According to r2SCAN+rVV10, neutral antisite gallium on the zirconium sublattice (GaZr) in GaSb<sub>3</sub>Zr<sub>2</sub> in #115 (24 atoms/cell) has a DOS within ~0.4 eV of E<sub>F</sub> of 0.462 states/eV per atom. At the HSE12s level, the Cl<sub>6</sub>Cs<sub>2</sub>Se(110) surface in #225 (film 7.3 angstroms in thickness) shows an electron affinity of 3.48 eV. At the vdW-DF-cx level, a slab model of the (101) surface of PtTe (ca. 14 Å thick) shows an electron work function of 4.85 eV. According to PBEsol, a neutral vacancy on the arsenic sublattice (VAs) (site 1 of 2) in As<sub>3</sub>SSn<sub>4</sub> in #65 (32 atoms/cell) has a DOS within ~0.4 eV of E<sub>F</sub> of 0.383 states/eV per atom. According to TASK, a neutral vacancy on the nitrogen sublattice (VN) (site 1 of 4) in B<sub>3</sub>InN<sub>4</sub> in #156 (32 atoms/cell) has a computed largest gap near E<sub>F</sub> of 1.316 eV and a computed energy separation between the highest filled and lowest empty states of 0.000 eV. At the HSE06 level, N<sub>4</sub>VW<sub>3</sub> in #44 shows a DOS within ~0.2 eV of E<sub>F</sub> of 0.422 states/eV per atom. According to HSE06, the (100) surface of Au3Ag8 in C2/m (13.1 Å film) has a DOS within ~0.2 eV of E<sub>F</sub> of 0.246 states/eV per atom. According to LDA, phosphorus on the carbon site (PC) (site 1 of 4) in ordered Ge<sub>1.75</sub>Si<sub>1.25</sub>C in #1 (1 of 8 replaced) has a DOS within ~0.4 eV of E<sub>F</sub> of 0.167 states/eV per atom. According to HSE06, AuHfIn in #63 (remark: doubtful: it includes the strain energy of another functional's geometry) has an E<sub>f</sub> of -0.36 eV atom⁻¹. At the r2SCAN level, the (010) surface of TiIr2 in Cmmm (11.8 Å film) shows a computed bandgap of 0.00 eV. At the LDA level, neutral antisite selenium on the silicon sublattice (SeSi) in a sheet of SbSe<sub>3</sub>Si (30 atoms/cell) (remark: doubtful) shows an electron affinity of 4.50 eV. According to LAK, arsenic on the nitrogen site (AsN) (site 1 of 3) in LaMg<sub>2</sub>N<sub>4</sub>Ta in #31 (1 of 16 replaced) has a computed largest gap near E<sub>F</sub> of 2.923 eV and a computed energy separation between the highest filled and lowest empty states of 2.923 eV. At the r2SCAN level, the Al<sub>2</sub>AsBP<sub>2</sub>(100) surface in #119 (film 5.5 angstroms in thickness) shows a computed bandgap of 0.00 eV. According to r2SCAN, a neutral vacancy on the calcium sublattice (VCa) in Ca<sub>2</sub>Cu<sub>9</sub>Y in #12 (36 atoms/cell) has an average outward relaxation of the first-neighbor shell around the defect of -0.037 angstrom and a maximum atomic displacement in the host lattice of 0.495 angstrom. At the r2SCAN+D3(BJ)-ATM+SOC level, lithium on the silver site (LiAg) (14-fold site) in Ag<sub>3</sub>La<sub>4</sub>Pd in #123 (1 of 12 replaced) shows a DOS within ~0.4 eV of E<sub>F</sub> of 0.915 states/eV per atom. According to PBEsol, sulfur on the selenium site (SSe) in CdSe<sub>4</sub>Y<sub>2</sub> in #141 (1 of 16 replaced) has a cell parameter a of 8.193 angstrom, a length of lattice vector c of 11.57 angstrom, an average distance from the dopant site to its 4 nearest neighbors of 2.688 angstrom and a relative change in mean atomic volume of -0.798 %. At the LDA level, the MoNbTiZn(110) surface in #99 (film 6.9 angstroms in thickness) shows an electron work function of 4.28 eV. According to r2SCAN+SOC, the (100) surface of AuAg2In in I4/mmm (4.1 Å film) (remark: doubtful) has a DOS within ~0.2 eV of E<sub>F</sub> of 0.230 states/eV per atom. According to r2SCAN, the CoNi<sub>2</sub>Si<sub>4</sub>V<sub>2</sub>(11-20) surface in #156 (film 3.8 angstroms in thickness) has a magnetization M of 0.60 μB per atom. According to r2SCAN, FeMnO<sub>8</sub>Ti<sub>3</sub> in #8 (remark: not the ground state; doubtful: the cell and its end members may not have kept one structure) has an energy relative to the composition-weighted average of Fe<sub>2</sub>Ti<sub>3</sub>O<sub>8</sub> and Mn<sub>2</sub>Ti<sub>3</sub>O<sub>8</sub> in their C2/m forms of 11.88 meV/atom. At the MACE-MPA-0+D3(BJ) (machine-learned potential) level, ordered W<sub>0.5</sub>Mo<sub>0.5</sub>S<sub>0.5</sub>Se<sub>1.5</sub> in #26 shows a polycrystalline shear modulus in the Voigt-Reuss-Hill approximation of 33.63 GPa, an E<sub>VRH</sub> of 83.77 GPa and a Hill-averaged Poisson ratio of 0.245. At the HSE06 level, the As<sub>8</sub>Pd<sub>3</sub>Rh(0001) surface in #148 (film 10.4 angstroms in thickness) shows a computed bandgap of 0.00 eV. At the HSE06 level, the AlHf<sub>2</sub>MgNi<sub>4</sub>(10-10) surface in #164 (film 3.6 angstroms in thickness) shows a computed bandgap of 0.00 eV. At the r2SCAN level, Al<sub>2</sub>CoSi<sub>2</sub> in #12 shows a shortest interatomic contact of 2.274 angstrom.